Computed values

compound	symmetry	method	average volume per atom [A^3/atom]
CoPt3Ni2Cu6	Pmm2, orthorhombic	PBEsol	12.2